Computed values

Within SevenNet-l3i5 (machine-learned potential), Pd3Cu2 (R-3m) is found to have an elastic constant C44 of 47.95 GPa, a Poisson's ratio (Hill average) of 0.356, a longitudinal speed of sound in a polycrystal of 4.839 km/s, a transverse speed of sound in a polycrystal of 2.288 km/s and an elastic Debye temperature of 316.9 K.
Within PET-OMAD-S (machine-learned potential), Pt$_2$Hf (I4/mmm) is found to have an elastic constant C44 of 72.37 GPa and a Poisson's ratio (Hill average) of 0.370.
Within PET-MAD-S 1.6 (machine-learned potential), Mg$_5$CaAs$_4$ (P$\bar{3}$m1) is found to have an elastic constant C44 of 31.80 GPa, a Poisson's ratio (Hill average) of 0.255, a longitudinal speed of sound in a polycrystal of 5.299 km/s, a transverse speed of sound in a polycrystal of 3.040 km/s and an elastic Debye temperature of 357.6 K.
Mn$_2$CoSc$_3$ (P4/mmm) was studied in PET-OMat-S (machine-learned potential), where its elastic constant C44 equals 56.51 GPa, its Poisson's ratio (Hill average) equals 0.224, its longitudinal speed of sound in a polycrystal equals 4.643 km/s, its transverse speed of sound in a polycrystal equals 2.769 km/s and its elastic Debye temperature equals 357.4 K.
Within SevenNet-l3i5+D3(BJ) (machine-learned potential), Sr3Bi2O4Te2 (R-3m) is found to have an elastic constant C44 of 23.52 GPa, a Poisson's ratio (Hill average) of 0.335, a longitudinal speed of sound in a polycrystal of 3.713 km/s, a transverse speed of sound in a polycrystal of 1.848 km/s and an elastic Debye temperature of 222.4 K.
GaCu$_8$ (I4/mmm) was studied in GFN1-xTB (tight binding), where its elastic constant C44 equals 14.92 GPa, its Poisson's ratio (Hill average) equals 0.436, its longitudinal speed of sound in a polycrystal equals 3.118 km/s, its transverse speed of sound in a polycrystal equals 1.051 km/s and its elastic Debye temperature equals 145.8 K.
Rh$_3$Nb (P6$_3$/mmc) was studied in PET-OMAD-S (machine-learned potential), where its elastic constant C44 equals 115.5 GPa, its Poisson's ratio (Hill average) equals 0.295, its longitudinal speed of sound in a polycrystal equals 6.190 km/s, its transverse speed of sound in a polycrystal equals 3.337 km/s and its elastic Debye temperature equals 457.8 K.
CsGeSbCl$_6$ (P312) was studied in PBEsol (remark: doubtful: the cell is unstable against strain in DFT), where its elastic constant C44 equals 5.80 GPa, its Poisson's ratio (Hill average) equals 0.379, its longitudinal speed of sound in a polycrystal equals 2.526 km/s, its transverse speed of sound in a polycrystal equals 1.116 km/s and its elastic Debye temperature equals 114.9 K.
Within MACE-MPA-0 (machine-learned potential), Ni$_2$CuMg$_5$O$_8$ (P4/mmm) is found to have an elastic constant C44 of 109.8 GPa, a Poisson's ratio (Hill average) of 0.249, a longitudinal speed of sound in a polycrystal of 7.964 km/s, a transverse speed of sound in a polycrystal of 4.602 km/s and an elastic Debye temperature of 715.2 K.
Within MACE-MPA-0 (machine-learned potential), ZnIr$_3$V$_2$ (P4/mmm) is found to have an elastic constant C44 of 116.4 GPa, a Poisson's ratio (Hill average) of 0.307, a longitudinal speed of sound in a polycrystal of 5.064 km/s, a transverse speed of sound in a polycrystal of 2.672 km/s and an elastic Debye temperature of 368.9 K.
HgPb$_3$S$_4$ (P4/mmm) was studied in PET-OMAD-S (machine-learned potential), where its elastic constant C44 equals 12.39 GPa, its Poisson's ratio (Hill average) equals 0.314, its longitudinal speed of sound in a polycrystal equals 3.265 km/s, its transverse speed of sound in a polycrystal equals 1.702 km/s and its elastic Debye temperature equals 195.3 K.
CuCaSr$_4$ (P4/mmm) was studied in PBEsol, where its elastic constant C44 equals 12.40 GPa, its Poisson's ratio (Hill average) equals 0.272, its longitudinal speed of sound in a polycrystal equals 3.075 km/s, its transverse speed of sound in a polycrystal equals 1.721 km/s and its elastic Debye temperature equals 166.6 K.
Within PET-OMat-S (machine-learned potential), NiRuVSi$_3$ (R3m) is found to have an elastic constant C44 of 66.77 GPa, a Poisson's ratio (Hill average) of 0.372, a longitudinal speed of sound in a polycrystal of 6.433 km/s, a transverse speed of sound in a polycrystal of 2.900 km/s and an elastic Debye temperature of 400.2 K.
Within PET-OMAD-S (machine-learned potential), Be$_2$CdS$_2$Se (R3m) is found to have an elastic constant C44 of 27.12 GPa, a Poisson's ratio (Hill average) of 0.303, a longitudinal speed of sound in a polycrystal of 5.162 km/s, a transverse speed of sound in a polycrystal of 2.743 km/s and an elastic Debye temperature of 347.2 K.
Within MACE-MPA-0 (machine-learned potential), Fe8GaP4 (I4/m) is found to have an elastic constant C44 of 91.31 GPa, a Poisson's ratio (Hill average) of 0.304, a longitudinal speed of sound in a polycrystal of 5.553 km/s, a transverse speed of sound in a polycrystal of 2.945 km/s and an elastic Debye temperature of 430.1 K.
Within PET-MAD-S 1.6 (machine-learned potential), Zn$_2$Hg$_4$Se$_5$Te (P3m1) is found to have an elastic constant C44 of 14.88 GPa, a Poisson's ratio (Hill average) of 0.347, a longitudinal speed of sound in a polycrystal of 3.135 km/s, a transverse speed of sound in a polycrystal of 1.519 km/s and an elastic Debye temperature of 166.8 K.